MnYbF6 in P-1 by r²SCAN+U => magnetic moment 0.38 μB/atom
FeInZrS3 in Cmcm by r²SCAN => magnetic moment 0.50 μB/atom
Pu3O8 in Cmc21 by r²SCAN+U => magnetic moment 0.00 μB/atom
Fe2KSe3 in Cmcm by r²SCAN => magnetic moment 0.00 μB/atom